Simulation summary

## cubic In1 Pd1 Pt1 Sc1 (F-43m), under biaxial strain of -1.2% in the (111) plane
mBEEF results
average DOS within approximately ±0.2 eV of the Fermi level: 0.436 states/eV per atom
mean Fermi speed: 7.176 10⁵ m/s
elastic strain energy: 4.305 meV atom⁻¹
mean in-plane normal stress in the tension-positive convention: -3.155 GPa

## orthorhombic P2 Se1 Y3 (Immm)
PET-OMat-S (machine-learned potential) results
formation energy from the elements: -1.8 eV atom⁻¹